Simulation summary

* Bi<sub>3</sub>TiAl<sub>2</sub>O<sub>9</sub> (P-3m1): MACE-MPA-0 (machine-learned potential) formation energy -2.17 eV atom⁻¹
* KSrCO<sub>3</sub>F (P-6m2): SevenNet-0 (machine-learned potential) formation energy -2.47 eV atom⁻¹